Computed values

| compound | system | functional | remark | result |
|---|---|---|---|---|
| iron cluster (n = 4) on a bare RuAl(110) substrate | lowest-energy flat-lying configuration | PBEsol | - | minimum Fe-Fe interatomic distance in the cluster 2.33 Å; shortest interatomic distance to Ru in the surface 2.38 Å; net Bader charge of the cluster -0.11 e; sum of the Hirshfeld spin moments of the cluster atoms 11.6 μ_B; cluster adhesion energy referenced to the unrelaxed gas-phase cluster in its supported shape (positive means bound) 10.47 eV |
| Fe4 cluster on Cu(100) | lowest-energy non-flat-lying structure | r2SCAN+rVV10 | - | minimum Fe-Fe interatomic distance in the cluster 2.32 Å; shortest interatomic distance to Cu in the surface 2.41 Å; net Bader charge of the cluster 0.69 e; sum of the Hirshfeld spin moments of the cluster atoms 12.5 μ_B; cluster adhesion energy referenced to the unrelaxed gas-phase cluster in its supported shape (positive means bound) 7.23 eV |
| adsorbed Fe 4-mer on clean rutile-type TiO2(110) | lowest-energy non-flat-lying structure | r2SCAN+rVV10 | depends on the slab's thickness | minimum Fe-Fe interatomic distance in the cluster 2.32 Å; shortest interatomic distance to O in the surface 1.98 Å; net Bader charge of the cluster 1.86 e; sum of the Hirshfeld spin moments of the cluster atoms 11.8 μ_B; cluster adhesion energy referenced to the unrelaxed gas-phase cluster in its supported shape (positive means bound) 5.95 eV |